Formula; Symmetry; Method; Result
KLiTiF₆; Pnma, no. 62; HSE06; theoretical bandgap 6.93 eV
Ca3Ga5; Cmcm; r2SCAN, at 300 K with vibrations; equilibrium volume at 300 K (r2SCAN + phonons) 22.51 Å³/atom